Task: estimate the r2SCAN+rVV10 result for the band of the bend of OH bonded to Si (mixed with the Si-O stretch of OH bonded to Si; the lower in wavenumber of 2 such; one mode per cell) at the reacting site after the step O-H* + SiMe3(OMe) → O-SiMe2(OMe)* + CH4 on OH-terminated α-cristobalite SiO2(101) with 4.9 single Si-OH groups per nm² (1.6 nm² cell) (remark: the product may have lower forms).
Answer: band composition (share of the assigned motion) 57 %

Task: estimate the PBEsol ΔSCF on r2SCAN+rVV10 geometries result for a surface O atom (bonded to 2 La, and to Zr of the adsorbate; 0.2 Å below the adsorbate-free surface's top heavy atom) beside the adsorbed product of the step O-H* + Zr(NEtMe)4 → O-Zr(NEtMe)3* + HNEtMe on hexagonal La2O3(0001) hydroxylated to 10.0 OH groups/nm² (coverage 0.83 per nm²) (remark: its lab check passed, but had no case like this; one of several forms of this termination; the surface is metastable, as it has a lower form; the product may have lower forms; a little less sure, as it converged slowly).
Answer: O 1s binding energy (referenced to the vacuum level of the adsorbate-free surface, calibrated to one measured line) 532.88 eV

Q: What does RPBE//rev-vdW-DF2 give for the reaction SiH4* + Br* → SiH3* + HBr* on Si/Ti-terminated C54-TiSi2(131) (axes a < b < c) (remark: not checked against measurements)?
A: The reaction energy with each species adsorbed separately is 1.00 eV.

Task: estimate the HSE06 ΔSCF on r2SCAN+rVV10 geometries result for a Cl atom (in Cl2MoO2; bonded to Mo; one of 2 alike) of reacted MoO2Cl2 (turned into Cl3MoO2 (with Cl from the slab, on Si)) on (100)-oriented Si0.5Ge0.5 in the 2×1 dimer reconstruction with one chemisorbed Cl at every dimer atom (coverage 0.82 per nm²) (remark: not checked against measurements; one random arrangement of the alloy; other products may be lower; less sure, as electrons probably drifted into a level that the hole pulls down).
Answer: ΔBE(Cl 2p3/2) vs. Cl bonded to Mo in MoO2Cl2(g) -2.64 eV

Task: estimate the PBEsol on HSE06 geometries result for Sr on Ga's site in beta-Ga2O3 (C2/m) (charge +1, spin 1, on the Ga site with 6 O at a mean 2.00 Å, about Cs symmetry, nucleus: O with 3 Ga at 1.87 to 2.08 Å, 2.36 Å from the atom with the most spin, mean of 2 alike) (remark: a lower, rearranged state exists; the sign means little, as η is near 1).
Answer: ¹⁷O quadrupole coupling constant 3.04 MHz

Q: What does LAK on r2SCAN geometries give for an In atom (bonded to 5 O at 2.06 to 2.20 Å) in amorphous In-Zn-O with In:Zn = 5:1 (defect-free, quenched sample 7) (remark: such values missed their lab check, which had only other elements; a learned potential made the glass; the sign means little, as η is near 1)?
A: The quadrupole coupling constant C_Q of ¹¹⁵In is -68 MHz.

Q: What does ωB97M-V/C-PCM//B3LYP-D4 give for the aqueous-phase hydrolysis of the Si-O linkage by water in the Si(OH)F2-OSiH3 cluster representing SiO2 (4 further explicit waters, in pure water, associative path) (remark: this method missed its lab check; in ωB97M-V/SMD it lies below a neighboring minimum, so is no barrier from that side)?
A: The relative Gibbs energy of TS4 (Si-O bond breaking, 25 °C, separated reactants set to zero) is 44.5 kJ mol⁻¹.

Task: estimate the r2SCAN ΔSCF result for the O atom (of those within 4 Å) whose 1s level changes most at an O vacancy holding one H (charge +1) in a-InGaZnO (In:Ga:Zn = 1:2:1) (remark: not checked against measurements; a learned potential made the glass; without the cell's charged background, about 0.2 eV higher per unit of positive charge; some sites include a lasting rearrangement of the glass).
Answer: avg. ΔBE(O 1s) (24 sites, vs. mean O BE of the defect-free film) 0.24 eV, shift in O 1s core-electron binding energy (ΔCEBE) from the O average of the film without defects, minimum of 24 sites -0.92 eV, O 1s binding energy minus its mean over O atoms in the defect-free film, highest of 24 sites 1.13 eV, chemical shift of the O 1s binding energy with respect to its average in the defect-free film, averaged over the 5 O atoms bound to 2 Ga and 1 Zn 0.29 eV, chemical shift of the O 1s binding energy with respect to its average in the defect-free film, averaged over the 3 O atoms bound to 2 In and 1 Ga 0.09 eV and mean shift in O 1s core-electron binding energy (ΔCEBE) across the 3 sites whose first coordination shell is 1 In, 1 Ga and 1 Zn, measured from the O average in the defect-free film 0.26 eV

Task: estimate the ωB97X-D3(BJ) result for an intermediate along the gas-phase ligand metathesis RhCl3 + Al(N(CH3)2)3 → Rh(N(CH3)2)Cl2 + Al(N(CH3)2)2Cl (singlet, with both the old and the new bonds).
Answer: Rh-Cl internuclear distance for the bond broken in going from reactants to products 2.50 Å, Mayer bond order for the rhodium–chlorine bond that undergoes cleavage in the reaction 0.53, Al-N internuclear distance for the bond broken in going from reactants to products 1.92 Å, Mayer bond order for the aluminum–nitrogen bond that undergoes cleavage in the reaction 0.62, distance between the Rh and N atoms that become bonded in the reaction 2.01 Å and Rh–N Mayer BO (bond made in the reaction) 0.81

Task: estimate the r2SCAN with semicore states result for an O atom (bonded to 3 In at 2.06 to 2.14 Å) (the higher in coupling of 2 such) in amorphous In2O3 (defect-free, quenched sample 6) (remark: such values missed their lab check; a learned potential made the glass).
Answer: ¹⁷O quadrupolar coupling constant C_Q 5.15 MHz

Task: estimate the binary-encounter-Bethe (BEB) theory on G0W0 levels//ωB97X-D3(BJ) result for gaseous Hf(NMe2)(OEt) (name: (dimethylamido)(ethoxo)hafnium) (remark: not checked against measurements).
Answer: total electron ionization (EI) cross-section maximum 22.5 Å² and electron energy at the ionization cross section maximum 68 eV

Q: What does LAK on r2SCAN geometries give for a Ga atom (neighbours O at 1.82, 1.86, 1.88 and 1.93 Å; nearest metal In at 3.10 Å; 3.34 Å from the defect) at an O vacancy holding one H (charge 0; as H on metal; the missing O was bonded to 4 In; nearest metals In at 2.1 Å, In at 2.1 Å, In at 2.1 Å, In at 2.6 Å and In at 2.9 Å) in a-InGaZnO (In:Ga:Zn = 3:2:1) (remark: not checked against measurements; a learned potential made the glass; it may ionize in a larger cell; the isotropic part lacks core polarization; this form is never the stable one in HSE06)?
A: The ⁶⁹Ga isotropic hyperfine coupling constant is 27.4 MHz, the smallest-magnitude principal component of the ⁶⁹Ga HFC tensor is 25.3 MHz, the principal value of A(⁶⁹Ga) with the second-largest magnitude is 26.5 MHz and the largest-magnitude principal value of the ⁶⁹Ga hyperfine tensor is 30.4 MHz.

Task: estimate the r2SCAN+rVV10 result for the band of the bend of SiH bonded to three Ru (2 modes per cell) at the reacting site before the step SiH2* → SiH* + H* (earlier: SiH4 dissociates at its bond to H, then the fragment gives H to the face) on clean (0001) surface of ruthenium (1.0 nm² cell) (remark: such values missed their lab check in r2SCAN+rVV10; one H had left the Si atom beforehand, which the equation doesn't show).
Answer: intensity-weighted ⟨ν̃_harm⟩ 503 cm-1 and harmonic vibrational frequency upon H-to-D isotopic substitution 367 cm-1

Q: What does r2SCAN+rVV10 on rev-vdW-DF2 geometries give for an ordered monolayer of C6H6O (R-OH → RO* + ½ H2, R = phenyl) on (110) face of bare tungsten (4.72 molecules per nm², 2 per cell) (remark: not checked against measurements)?
A: The work function of the unfunctionalized surface is 5.02 eV.

Q: What does RPBE on r2SCAN geometries give for the La_{W} defect in W2C (P-31m, No. 162) (remark: not checked against measurements)?
A: The defect formation energy of dissolved La, chemical potentials fixed by bulk La and bulk W is 3.04 eV.

Task: estimate the r2SCAN with a full core hole result for an O atom (of a hydroxyl; neighbours Zn at 2.11 Å (which has 5 O), Zn at 2.13 Å (4 O), In at 2.32 Å (5 O); H at 0.989 Å; 0.99 Å from the defect) at interstitial H (charge +1; as a hydroxyl; nearest metals Zn at 2.4 Å, Zn at 2.5 Å, Zn at 2.6 Å, In at 2.7 Å and Zn at 3.0 Å) in amorphous In-Zn-O with In:Zn = 1:2 (remark: such values missed their lab check; a learned potential made the glass).
Answer: chemical shift of the O K absorption edge onset vs. the same atom with the defect absent 1.72 eV and O K-edge XANES centroid shift (same atom, with defect minus without) 1.00 eV